First-principles data

rhombohedral palladium platinum telluride (PdPtTe2) (R3m), (11-20)-oriented surface, d_slab = 6.0 Å
functional: PW91
workfunction: 4.93 eV

hexagonal NiCu intermetallic (P-6m2), (11-20)-oriented surface, d_slab = 4.9 Å
functional: EAM (force field)
surface energy σ: 1.83 J m⁻²

rhombohedral potassium indium sulfide (KInS2) (R-3m), (11-20)-oriented surface, d_slab = 5.9 Å
functional: DFT-PBE
surface energy σ: 0.33 J m⁻²

In2S3 (R-3c), (0001) surface, 8.8 Å film
functional: DFT-PBE
theoretical lowest direct band-gap energy E_dir: 1.897 eV
lab value: bulk In2S3 (β, I41/amd): smallest direct gap = 2.03 eV (300 K, optical)

cubic ordered Zn0.75Cd0.25Se (P-43m)
functional: DFT-PBEsol
atomic volume: 23.7 Å³ per atom

cubic AgW3 intermetallic (Fm-3m)
functional: DFT-PBEsol
remark: doubtful: the cell and its end members may not have kept one structure
alloy formation energy referenced to the Im-3m phases of tungsten and silver: 662.2 meV per atom

Heusler LiAg2Sn, point defect Sn_Ag (q = 0), pure-element reservoirs, 32-atom supercell
functional: MACE-MPA-0 (machine-learned potential)
defect formation energy: 0.76 eV

ε-Ti2N (P42/mnm), (001) surface, 6.0 Å film
functional: DFT (LDA)
surface energy σ: 3.24 J m⁻²

HfThSi2O8 (I-4m2)
functional: DFT-r2SCAN
lattice constant a: 6.889 angstrom
unit-cell parameter c: 6.127 angstrom

ZnTiO2Cl2, atomically thin sheet
functional: DFT-PBE
remark: doubtful
conduction band minimum below the vacuum level: 5.35 eV

Zr6FeTeS (P-6)
functional: MACE-MPA-0 (machine-learned potential)
formation energy: -0.64 eV per atom

monoclinic ordered Ta0.5Nb0.5OS (Cm)
functional: DFT-PBE
remark: doubtful: it includes the strain energy of another functional's geometry
formation energy: -1.67 eV per atom